Calculated properties

HSE06 run on (Zn, Sn)-codoped w-GaN with Zn on 25% and Sn on 25% of cation sites, stress-free, one quasi-random Ga24Zn12Sn12N48 cell (remark: not checked against measurements) finished: longitudinal wave velocity along the c axis at constant electric displacement = 7.18 km s⁻¹
r²SCAN+rVV10 run on (Zn, Zr)-codoped w-GaN with Zn on 8.33% and Zr on 8.33% of cation sites, (0001) film at +2% biaxial strain, one quasi-random Ga40Zn4Zr4N48 cell (remark: not checked against measurements) finished: longitudinal wave velocity along the c axis at constant electric displacement = 7.34 km s⁻¹
HSE06 run on wurtzite ZnO with Co on 16.7% of the cation sites, stress-free, one quasi-random Zn40Co8O48 cell (remark: not checked against measurements; an electronic state is unsure) finished: longitudinal wave velocity along the c axis at constant electric displacement = 6.44 km s⁻¹
PBEsol run on (Mg, Hf)-codoped w-GaN with Mg on 16.7% and Hf on 16.7% of cation sites, (0001) film at 0% biaxial strain, one quasi-random Ga32Mg8Hf8N48 cell (remark: not checked against measurements) finished: longitudinal wave velocity along the c axis at constant electric displacement = 6.37 km s⁻¹